Simulation summary

r²SCAN gives Sc3FeB7 (#63) a free-carrier plasma frequency of 2.12 eV, a v_F,rms of 2.75 ×10⁵ m/s, a ρλ of 33.1 ×10⁻¹⁶ Ω m², a smallest intraband plasma frequency of 1.85 eV, a largest principal plasma frequency of 2.48 eV and a product of bulk resistivity and mean free path (ρ_0λ) along the optimal axis of 23.8 ×10⁻¹⁶ Ω m².
r²SCAN + spin-orbit coupling gives LiCa2Br5 (#63) an E_g (r2SCAN+SOC) of 5.05 eV.